Calculated properties

compound; space group; system; functional; nearest-neighbor distance averaged over all atoms [Å]; shortest N–neighbor distance in the first coordination shell [Å]; maximum distance from N to its first-shell neighbors [Å]
WMo3N4; P-6m2; shear strain of +2.25% between the [11-20] and [1-100] directions; PBE; 2.154; 2.131; 2.261